1. cubic W [Pm-3n, cubic], Cl_i diffusion: r²SCAN+rVV10 on rescaled r²SCAN geometries (remark: not checked against measurements) migration energy for three-dimensional diffusion excluding zero-point energy 1.05 eV, E_m for 3D diffusion (incl. r2SCAN ZPE) 1.03 eV
2. Ni2Si [Pnma], S migration by the interstitial mechanism: r²SCAN (remark: not checked against measurements; the small cell strains the interstitial, raising its energy; the small cell strains the saddle, raising its energy; an unconverged hop may be higher) migration energy for three-dimensional diffusion excluding zero-point energy 0.57 eV, migration energy for three-dimensional diffusion including zero-point energy 0.56 eV
3. trigonal Al3Ni2 [P-3m1, trigonal], P_i diffusion, in its equilibrium configuration P kicks out a host Al atom and occupies its site: r²SCAN (remark: not checked against measurements) migration energy for three-dimensional diffusion excluding zero-point energy 2.85 eV, migration energy for three-dimensional diffusion including zero-point energy 2.83 eV
4. hexagonal NTa [P-62m, hexagonal], C_i diffusion, in its equilibrium configuration C kicks out a host N atom and occupies its site: RPBE on rescaled r²SCAN geometries (remark: not checked against measurements; the lowest interstitial has a host atom off its site, which may take a high barrier to reach; in the undisturbed crystal it would dissolve less, bind to vacancies much more strongly and perhaps move faster; a lower path may have been missed; reaching this path from the most stable site may cost more) migration energy for three-dimensional diffusion excluding zero-point energy 4.69 eV, E_m for 3D diffusion (incl. r2SCAN ZPE) 4.67 eV
5. cubic HfN [Fm-3m, cubic], C_i diffusion, in its equilibrium configuration C kicks out a host N atom and occupies its site: r²SCAN+rVV10 on rescaled r²SCAN geometries (remark: not checked against measurements; reaching this path from the most stable site may cost more) migration energy for three-dimensional diffusion excluding zero-point energy 2.46 eV, E_m for 3D diffusion (incl. r2SCAN ZPE) 2.44 eV
6. tetragonal N3Ta4 [I4/mmm, tetragonal], C_i diffusion, pathway passes through substitutional C on the N site, with the N atom kicked out: RPBE on rescaled r²SCAN geometries (remark: not checked against measurements; a lower path may have been missed) migration energy for three-dimensional diffusion excluding zero-point energy 4.39 eV, E_m for 3D diffusion (incl. r2SCAN ZPE) 4.37 eV
7. trigonal NNb2 [P-31m, trigonal], C_i diffusion, in its equilibrium configuration C kicks out a host N atom and occupies its site: RPBE on rescaled r²SCAN geometries (remark: not checked against measurements; the lowest interstitial has a host atom off its site, which may take a high barrier to reach; in the undisturbed crystal it would dissolve less, bind to vacancies more strongly and perhaps move faster; reaching this path from the most stable site may cost more) migration energy for three-dimensional diffusion excluding zero-point energy 3.28 eV, E_m for 3D diffusion (incl. r2SCAN ZPE) 3.23 eV
8. cubic V [Im-3m, cubic], Cl_i diffusion: RPBE on rescaled r²SCAN geometries (remark: not checked against measurements; run without spin, though r2SCAN would give the crystal moments) migration energy for three-dimensional diffusion excluding zero-point energy 0.67 eV, E_m for 3D diffusion (incl. r2SCAN ZPE) 0.64 eV
9. hexagonal Pd2Si [P-62m, hexagonal], He_i diffusion: r²SCAN (remark: not checked against measurements) migration energy for three-dimensional diffusion excluding zero-point energy 2.03 eV, migration energy for three-dimensional diffusion including zero-point energy 2.03 eV
10. hexagonal NbSi2 [P6_222, hexagonal], C_i diffusion: PBEsol on rescaled r²SCAN geometries (remark: not checked against measurements) migration energy for three-dimensional diffusion excluding zero-point energy 1.14 eV, E_m for 3D diffusion (incl. r2SCAN ZPE) 1.13 eV
11. hexagonal Si2V [P6_222, hexagonal], He_i diffusion: RPBE on rescaled r²SCAN geometries (remark: not checked against measurements; reaching this path from the most stable site may cost more) migration energy for three-dimensional diffusion excluding zero-point energy 0.30 eV, E_m for 3D diffusion (incl. r2SCAN ZPE) 0.27 eV
12. MoN [Pnma], B migration by the interstitial mechanism, at rest B takes a site of N and pushes that atom out: r²SCAN (remark: not checked against measurements) migration energy for three-dimensional diffusion excluding zero-point energy 2.15 eV, migration energy for three-dimensional diffusion including zero-point energy 2.11 eV